DFT results

1. W2S3O3 (C2/m, no. 12): HSEsol (remark: doubtful) theoretical band gap 0.24 eV
2. TlZnCsF4 (I4mm, no. 107): PBEsol volume 18.0 Å³/atom
3. Na2MgSiSe4 (I-42m, no. 121): r2SCAN (remark: without LO-TO splitting) highest zone-center phonon frequency 437 cm-1
4. SnZrBa2N4 (I-4, no. 82): PBEsol formation energy -0.82 eV/atom
5. PbGa2Mg4Ba (P4/mmm, no. 123): HSE06 lowest optical phonon at the zone centre (negative if imaginary) 66.72 cm⁻¹
6. Ag2Cd2I3Cl3 (Cm): PET-OMAD-S (machine-learned potential) formation energy -0.65 eV/atom
7. BaScCuSe3 (Cmcm): PBEsol lowest optical phonon at the zone centre (negative if imaginary) 55.15 cm⁻¹
8. potassium cyanide (Pmmn, no. 59), +6.75% shear strain between [001] and [100]: LDA mean electronic relative permittivity 2.113, long-wavelength refractive index (mean over directions) 1.454; vs experiment: unstrained KCN (Fm-3m): refractive index 1.41 (single crystal, at 589 nm, 298 K)
9. Hf4Sc (I4/m, no. 87): r2SCAN+rVV10 density of states within about 0.4 eV of the Fermi level 1.323 states/eV per atom
10. MnCaF6 (R-3, no. 148), -4.5% uniaxial strain along [0001]: r2SCAN largest spin moment on one atom 2.566 μB, energy relative to the unstrained cell 2.859 meV/atom, uniaxial stress, positive in tension -1.329 GPa
11. VNbTaN3 (P-6, no. 174): PBEsol+DMFT largest lasting moment of a d shell in the paramagnet 0.130 μB, largest instantaneous moment of a d shell 1.705 μB, mass enhancement of the quasiparticles 1.215
12. Ta3NaAg2O9 (P-3m1, no. 164): r2SCAN+D3(BJ)-ATM volume 12.3 Å³/atom